First-principles data

When Gd₃BiO₄Br₄ in Amm2 is calculated with HSE06, the calculated band gap is 4.86 eV.
When TcFe₄(100) surface in Fmmm is calculated with r2SCAN, the surface energy is 2.63 J/m².
When Zr₃BN(023) surface in Cmcm is calculated with r2SCAN, the surface energy is 1.90 J/m².
When BaTe2F10 in C2/c is calculated with r2SCAN+rVV10, the energy of formation is -2.82 eV per atom.
When Nb₂Co₃Ga in P6₃/mmc is calculated with r2SCAN, the volume is 13.7 Å³ per atom.
When Sc₅Rh₂In₄ in Pbam is calculated with r2SCAN, the energy of formation is -0.77 eV per atom.
When Sm₂Zr₂O₇ in Fd-3m is calculated with r2SCAN (remark: 4f levels left out), the calculated least direct gap is 3.84 eV.
When SrHf5N7 in Cmcm is calculated with r2SCAN, the energy of formation is -1.86 eV per atom.
We ran r2SCAN+rVV10 on Cd5In2Te8 in I-4m2 and found that its net moment is 0.00 μB per atom.
When the (213) surface of Ti2RhAl in I4/mmm is calculated with r2SCAN, the surface energy is 1.98 J/m².
We ran r2SCAN on a neutral Ta vacancy in NaTaN2 in I-42d (Ta-rich) and found that its defect formation energy is 10.18 eV.
We ran r2SCAN+rVV10 on La₄Rh₂Br₃ in P-3m1 and found that its net moment is 0.00 μB per atom.